Q: What does r2SCAN+rVV10 give for the reaction [C4H7O]* + Ru(tmm)(CO)3 → [C4H7O]Ru(tmm)(CO)2* + CO (Ru(tmm)(CO)3 = tricarbonyl(trimethylenemethane)ruthenium) at a full inhibitor layer of butanal (bound by butanal → C4H7O* + H*; 3.8 per nm²), less one molecule per cell, on bare C54 TiSi2(001) surface (supercell area of 1.57 nm²) (remark: not checked against measurements; a spectator ligand has slipped on or left its metal; the slab has a lower form)?
A: The transition-state energy (relative to the separated reactants) is 0.86 eV, the activation barrier (from the adsorbed state) is 1.54 eV and the reaction energy (from the separated reactants to the adsorbed products) is 0.81 eV.

Q: What does HSE06 on r2SCAN geometries give for an O atom (bonded to 2 In and 1 Ga; 3.28 Å from the defect) at an O vacancy holding one H (charge +1; as H on metal; the missing O was bonded to 1 In and 2 Ga; nearest metals Ga at 2.1 Å, In at 2.3 Å, Ga at 2.7 Å, Ga at 3.3 Å and In at 3.5 Å) in amorphous In-Ga oxide (In:Ga = 3:1) (remark: such values missed their lab check; a learned potential made the glass)?
A: The quadrupole coupling C_Q of ¹⁷O is 6.46 MHz.